Computed values

| Formula | Space group | Case | Theory | Result |
|---|---|---|---|---|
| Al2NP | No. 156 | (10-10) plane strained biaxially by +2.4%, remaining dimensions unchanged | DFT (PBEsol) | average nearest-neighbor distance 2.047 Å; smallest first-neighbour distance of nitrogen 1.926 Å; longest N–neighbour distance in the first coordination sphere 2.097 Å |
| TiNiAl2 | I4/mmm | +4.5% uniaxial strain along [001], other dimensions held | DFT (PBE) | average nearest-neighbor distance 2.682 Å; smallest first-neighbour distance of titanium 2.682 Å; longest Ti–neighbour distance in the first coordination sphere 2.682 Å |
| HfZr3O8 | No. 25 | +6.75% [100]/[010] shear strain | DFT (PBE) | average nearest-neighbor distance 2.070 Å; smallest first-neighbour distance of zirconium 2.071 Å; longest Zr–neighbour distance in the first coordination sphere 2.078 Å |
| InGaCdO4 | No. 160 | using the InGaZnO4 cell parameters | DFT (PBEsol) | average nearest-neighbor distance 1.966 Å; mean bond length between the Cd site and its 4 nearest neighbours 2.086 Å |
| CuInSTe | No. 24 | +2.4% [100]/[010] shear strain | DFT (PBE) | average nearest-neighbor distance 2.470 Å; smallest first-neighbour distance of tellurium 2.630 Å; longest Te–neighbour distance in the first coordination sphere 2.807 Å |
| HfWS3Se | No. 156 | using the HfZrS3Se cell parameters | rev-vdW-DF2 | average nearest-neighbor distance 2.546 Å; mean bond length between the W site and its 6 nearest neighbours 2.505 Å |
| Y2PdInSn4 | P4/mmm | +3% uniaxial strain along [110], other dimensions held | DFT (PBEsol) | average nearest-neighbor distance 3.129 Å; smallest first-neighbour distance of yttrium 3.087 Å; longest Y–neighbour distance in the first coordination sphere 3.351 Å |
| Hf6C5 | C2/m | +2.4% biaxial strain in the (001) plane, other dimensions held | DFT (PBEsol) | average nearest-neighbor distance 2.256 Å; smallest first-neighbour distance of hafnium 2.231 Å; longest Hf–neighbour distance in the first coordination sphere 2.384 Å |
| Li8PbO6 | R-3 | on the lattice of Li8VO6 | DFT (PBEsol) | average nearest-neighbor distance 1.847 Å; mean bond length between the Pb site and its 6 nearest neighbours 2.135 Å |
| Al3ScN4 | No. 215 | uniaxially strained by +1.6% along [110], zero transverse strain | DFT (PBE) | average nearest-neighbor distance 1.954 Å; smallest first-neighbour distance of nitrogen 1.936 Å; longest N–neighbour distance in the first coordination sphere 2.076 Å |
| SbB2N3 | No. 42 | using the AlB2N3 cell parameters | rev-vdW-DF2 | average nearest-neighbor distance 1.466 Å; mean bond length between the Sb site and its 3 nearest neighbours 1.937 Å |
| NbCo3 | No. 221 | using the NbZn3 cell parameters | DFT (PBEsol) | average nearest-neighbor distance 2.742 Å; mean bond length between the Co site and its 12 nearest neighbours 2.742 Å |
| Cd2SnGeO6 | R3 | +1% biaxial strain in the (0001) plane, other dimensions held | DFT (PBE) | average nearest-neighbor distance 2.029 Å; smallest first-neighbour distance of germanium 1.936 Å; longest Ge–neighbour distance in the first coordination sphere 1.987 Å |
| LaTaO4 | No. 36 | +4.5% [100]/[010] shear strain | DFT (r2SCAN) | average nearest-neighbor distance 2.019 Å; smallest first-neighbour distance of lanthanum 2.383 Å; longest La–neighbour distance in the first coordination sphere 3.042 Å |
| InGa5As3Sb3 | No. 8 | +6.75% [100]/[010] shear strain | DFT (PBEsol) | average nearest-neighbor distance 2.516 Å; smallest first-neighbour distance of gallium 2.441 Å; longest Ga–neighbour distance in the first coordination sphere 2.682 Å |
| T-phase AgNbO3 | - | (001) plane strained biaxially by +2%, remaining dimensions unchanged | DFT (PBEsol) | average nearest-neighbor distance 2.106 Å; smallest first-neighbour distance of oxygen 1.975 Å; longest O–neighbour distance in the first coordination sphere 2.017 Å |